First-principles data

Cs2AgPu3O12 [R-3m] | DFT-r2SCAN | distance to the convex hull 29 meV per atom | atomization energy per atom 4.87 eV atom⁻¹ | density 6.61 g/cc | E_form (SOC) -2.287 eV atom⁻¹